Calculated properties

We ran vdW-DF2 on a Hg_{Ga} center in orthorhombic Li2Ga in Cmcm (1 out of 12) and found that its density of states within about 0.4 eV of the Fermi level is 0.266 states/eV per atom.
We ran DFT-PBE on a v_{Si} (q = 0) center (site 2 of 2) in trigonal Pd6GeSi2 in P3 (27-atom supercell) and found that its density of states within about 0.4 eV of the Fermi level is 0.363 states/eV per atom.
When tetragonal Zr2Ti2Mg3Cd in I4mm is calculated with MS2, the density of states within about 0.4 eV of the Fermi level is 0.715 states/eV per atom.
When a v_{Se} (q = 0) center (site 2 of 7) in trigonal Sn2Mo2SSe7 in P3m1 (36-atom supercell) is calculated with rev-vdW-DF2, the density of states within about 0.4 eV of the Fermi level is 0.511 states/eV per atom.
We ran DFT (r2SCAN) on tetragonal MoWFe2Ga4Ge4 in I-42m and found that its density of states within about 0.4 eV of the Fermi level is 0.343 states/eV per atom, its spin polarisation near the Fermi level is -36.37 % and its largest spin moment on one atom is 2.182 μB.
When a Pb_{Bi} center in hexagonal BiTaN2S in P-6m2 (16.7% Pb substitution) is calculated with DFT (r2SCAN), the density of states within about 0.4 eV of the Fermi level is 0.168 states/eV per atom.
When a B_{C} center (next to 4 Mo and 2 W) in orthorhombic WMoC2 in Pmm2 (12.5% B substitution) is calculated with DFT-PBE, the density of states within about 0.4 eV of the Fermi level is 0.265 states/eV per atom.
When Nb2CAl in R-3m is calculated with DFT (LDA), the density of states within about 0.4 eV of the Fermi level is 0.552 states/eV per atom.
When a v_{Nb} (q = 0) center in a sheet of NbS2 (36-atom supercell) is calculated with DFT (r2SCAN) (remark: doubtful), the density of states within about 0.4 eV of the Fermi level is 0.592 states/eV per atom.
When tetragonal Li2Sn5 in P4/mbm is calculated with LAK, the density of states within about 0.4 eV of the Fermi level is 0.318 states/eV per atom.
When a v_{Te} (q = 0) center (site 4 of 4) in trigonal HfSTe in P3m1 (36-atom supercell) is calculated with PBE+D3(BJ), the density of states within about 0.4 eV of the Fermi level is 0.355 states/eV per atom.
We ran DFT-PBEsol on a neutral N vacancy (site 2 of 2) in Ti4CN3 in Cmmm (32-atom cell) and found that its density of states within about 0.4 eV of the Fermi level is 0.352 states/eV per atom.
When a Cl_{B} center in monoclinic YB2C2 in C2/m (1 out of 12) is calculated with SCAN, the density of states within about 0.4 eV of the Fermi level is 0.119 states/eV per atom.
We ran DFT-PBE on Ni3FePd5Co3 in P31m and found that its density of states within about 0.4 eV of the Fermi level is 1.141 states/eV per atom, its spin polarisation near the Fermi level is -67.09 %, its largest spin moment on one atom is 2.918 μB and its energy of mixing from NiFe2Co and NiPd2Co in the P-6m2 structure is -28.74 meV/atom.
We ran DFT (r2SCAN) on P substituting for Si in PbSiGe2 in Pmm2 (25% P) and found that its density of states within about 0.4 eV of the Fermi level is 0.166 states/eV per atom.
We ran BLYP on trigonal Fe2Mn in P-3m1 (remark: not the ground state) and found that its density of states within about 0.4 eV of the Fermi level is 1.480 states/eV per atom, its spin polarisation near the Fermi level is -6.21 % and its largest spin moment on one atom is 0.840 μB.
We ran r2SCAN+rVV10 on orthorhombic MoPt2Si3 in Pmc2_1 and found that its density of states within about 0.4 eV of the Fermi level is 0.203 states/eV per atom.
When Hf substituting for Ti in TiTaTe4 in P-3m1 (1 in 4) is calculated with TPSS, the density of states within about 0.4 eV of the Fermi level is 0.531 states/eV per atom.
We ran AM05 on a neutral H interstitial in TaNb3PN3 in Pm (32-atom cell) (remark: doubtful: the average over energy may be far from the value at the Fermi level itself, and can even change the other way) and found that its density of states within about 0.4 eV of the Fermi level is 0.145 states/eV per atom.
We ran DFT-PBEsol on Ta substituting for Nb in NbS in P-6m2 (12.5% Ta) and found that its density of states within about 0.4 eV of the Fermi level is 0.578 states/eV per atom.
When trigonal Pb3Ge2Si in P3m1 is calculated with DFT-PBE, the density of states within about 0.4 eV of the Fermi level is 0.166 states/eV per atom.
We ran AM05 on a v_{Fe} (q = 0) center in rhombohedral FePdSi4 in R-3m (24-atom supercell) and found that its density of states within about 0.4 eV of the Fermi level is 0.373 states/eV per atom.
We ran DFT-PBE on tetragonal Ta5NbB4 in P4/m and found that its density of states within about 0.4 eV of the Fermi level is 0.291 states/eV per atom and its energy of mixing from Nb3B2 and Ta3B2 in the P4/mbm structure is 0.461 meV/atom.
When tetragonal PtAg2Au3 in P4mm is calculated with WC, the density of states within about 0.4 eV of the Fermi level is 0.358 states/eV per atom.
We ran DFT (LDA) on a neutral N interstitial in TaMoN2 in P-3m1 (36-atom cell) and found that its density of states within about 0.4 eV of the Fermi level is 0.349 states/eV per atom.
We ran RPBE on rock-salt TiN in Fm-3m and found that its density of states within about 0.4 eV of the Fermi level is 0.417 states/eV per atom.
We ran WC+SOC on Pb substituting for Tl in AuTl2 in I4/mcm (25% Pb) and found that its density of states within about 0.4 eV of the Fermi level is 0.438 states/eV per atom.
When a neutral O vacancy (next to 2 Nb) in Sr2NbTiO6 in P4/mmm (30-atom cell) is calculated with DFT-PBE, the density of states within about 0.4 eV of the Fermi level is 0.278 states/eV per atom.
We ran DFT (r2SCAN) on a Sb_{Ta} center in monoclinic Ta2O2F3 in C2/c (1 out of 8) (remark: doubtful) and found that its density of states within about 0.4 eV of the Fermi level is 0.243 states/eV per atom.
We ran DFT-PBE on a Ba_{i} (q = 0) center in orthorhombic Ba2GeSi in Amm2 (28-atom supercell) and found that its density of states within about 0.4 eV of the Fermi level is 0.444 states/eV per atom.
When an Ag_{Ni} center in L12 Ni3Si (1 out of 24) is calculated with DFT-PBEsol, the density of states within about 0.4 eV of the Fermi level is 0.481 states/eV per atom.
We ran DFT-PBEsol on a Bi_{Te} center (next to 2 Mo and 1 Re) in orthorhombic MoReS2Te2 in Imm2 (25% Bi substitution) (remark: doubtful: the average over energy may be far from the value at the Fermi level itself, and can even change the other way) and found that its density of states within about 0.4 eV of the Fermi level is 0.324 states/eV per atom.